{"compound": "Bi2SrS4", "space_group": "Cmcm, no. 63", "method": "LDA", "mean electron mass [m_e]": 0.21}
{"compound": "HgAgLiSiTe4", "space_group": "Pc, no. 7", "method": "r²SCAN", "mean electron mass [m_e]": 0.14}
{"compound": "CdSc2O4", "space_group": "Fd-3m", "system": "at 4 GPa", "method": "HLE17", "mean electron mass [m_e]": 0.48}
{"compound": "C4Br6", "space_group": "C2/m, no. 12", "method": "TASK", "remark": "doubtful", "mean electron mass [m_e]": 2.67}